Simulation summary

DFT-PBEsol predicts that TaVSb2O10 [Cm] (remark: doubtful) has an average electron effective mass of 0.68 m_0.

DFT (LDA) predicts that Al5Ga3Te3Se3S2 [No. 6] has an average electron effective mass of 0.47 m_0.

DFT-PBEsol gives TiSiN2O [No. 9] (remark: doubtful) an average electron effective mass of 3.87 m_0.

DFT-PBE gives In2GeSiO7 [No. 8] an average electron effective mass of 0.29 m_0.

PBE+D3(BJ) predicts that a nanosheet of BiSbSe2Te [No. 10] (2-layer stack) has an average electron effective mass of 0.09 m_0.

BLYP predicts that CsRbPtI6 [No. 216] has an average electron effective mass of 0.40 m_0.

DFT (r2SCAN) gives Ga4As3Sb [Pmm2] an average electron effective mass of 0.04 m_0.

PW91 predicts that ScGa3O6 [No. 146] has an average electron effective mass of 0.32 m_0.

DFT-PBEsol predicts that PbSbAsO6 [P312] has an average electron effective mass of 0.34 m_0.

DFT (r2SCAN) gives SnGe2Si9 [No. 157] an average electron effective mass of 0.28 m_0.

DFT-PBEsol predicts that yttrium tantalate [No. 4] has an average electron effective mass of 1.37 m_0.

DFT-PBE gives Na2BaMgPNO8 [P3] an average electron effective mass of 0.62 m_0.

DFT (LDA) gives Li3Cl2I [I4/mmm] an average electron effective mass of 0.45 m_0.

PBEsol+D3(BJ) gives Cd2HgCl6 [No. 12] an average electron effective mass of 0.42 m_0.

DFT-PBEsol gives Mg2Zn2Sn3GeO12 [No. 146] an average electron effective mass of 0.23 m_0.

DFT-PBEsol predicts that In8Al3GaP12 [No. 1] has an average electron effective mass of 0.10 m_0.

vdW-DF-cx predicts that TiGe2O6 [No. 21] has an average electron effective mass of 1.71 m_0.

DFT-PBEsol predicts that Hf3SnGe2Si2O16 [C2] has an average electron effective mass of 0.50 m_0.

PBE+D3 predicts that Mg2Cd2Te3Se [No. 5] has an average electron effective mass of 0.11 m_0.

DFT-PBEsol gives TiSiCO6 [No. 3] (remark: doubtful) an average electron effective mass of 2.48 m_0.

LAK predicts that B4N3P [No. 8] has an average electron effective mass of 0.38 m_0.

PBE+D3(BJ) predicts that CdI2-type hafnium diselenide (remark: doubtful: the gap is so narrow that the bands may be inverted) has an average electron effective mass of 0.40 m_0.

DFT-PBE predicts that WMoS3Se [No. 8] (remark: doubtful) has an average electron effective mass of 0.68 m_0.

PW91 predicts that Mg2SiGeO6 [No. 146] has an average electron effective mass of 0.40 m_0.

r2SCAN+rVV10 predicts that Zr3S4Se2 [No. 12] (remark: doubtful) has an average electron effective mass of 0.56 m_0.

MS2 gives SnGeSeTe [No. 160] an average electron effective mass of 0.34 m_0.

r2SCAN+D3(BJ) predicts that a nanosheet of HfTiS4 [No. 10] (1L) (remark: doubtful) has an average electron effective mass of 0.46 m_0.

DFT (r2SCAN) predicts that SnSi2Ge3C6 [Cm] has an average electron effective mass of 0.31 m_0.

PBEsol+U predicts that InVO3 [No. 148] (remark: doubtful) has an average electron effective mass of 2.40 m_0.

DFT (LDA) predicts that a nanosheet of HfSn4S10 [No. 12] (2-layer stack) (remark: doubtful: the k-mesh, or the interpolation on it, may be too coarse) has an average electron effective mass of 0.79 m_0.

DFT-PBEsol gives MgZn4O5 [No. 82] an average electron effective mass of 0.19 m_0.

r2SCAN+D3(BJ) gives Hf2ZrS4Se2 [No. 12] (remark: doubtful) an average electron effective mass of 0.61 m_0.